First-principles data

Formula; Space group; Method; Result
CsIrTaO6; Imma; r2SCAN meta-GGA; spacing between the uppermost valence band and the next one of like spin 0.02 eV
Ti2NbC3; Pnma; r2SCAN meta-GGA; "average Bader charge of Ti 1.78 e; average Bader charge of Nb 1.92 e; average Bader charge of C -1.83 e"
RbAuNpTe3; Cmcm; r2SCAN+rVV10; "density of states effective mass for electrons 7.6 m₀; effective DOS N_c (T = 300 K) 5.3e+20 cm⁻³; energy difference from the first conduction band to the next with the same spin 0.00 eV; effective mass (holes) 1.3 m₀; valence-band density-of-states effective mass 3.6 m₀; effective density of states in the valence band at room temperature 1.7e+20 cm⁻³"
La2YMgFe; P4/mmm; r2SCAN meta-GGA; mean atomic volume 29.6 Å3/atom
Zr2AgGe2; P4/mbm; r2SCAN meta-GGA; "Zr-site V_zz 3.40 ×10²¹ V/m²; EFG asymmetry parameter η at the Zr site 0.52; Zr quadrupolar coupling magnitude 14.5 MHz; max. NQR freq. (Zr) 4.15 MHz; Ag-site V_zz -2.79 ×10²¹ V/m²; EFG asymmetry parameter η at the Ag site 0.00"
CrIrI6; C2; r2SCAN+U+rVV10; "electron mass 6° off the [101] direction 1.1 m₀; electron effective mass along [010] 3.3 m₀; electron mass 7° off the [10−1] direction 13 m₀"
AsTe2; P-3m1; r2SCAN+rVV10; "n(As 4s) per atom summed over filled states 1.9; occupied As 4s band center relative to the Fermi level -10.75 eV; n(As 4p) per atom summed over filled states 3.2; occupied As 4p band center relative to the Fermi level -3.78 eV; n(Te 5s) per atom summed over filled states 1.9; occupied Te 5s band center relative to the Fermi level -11.41 eV"
La2MgIn3; Fmmm; r2SCAN meta-GGA; mean atomic volume 28.3 Å3/atom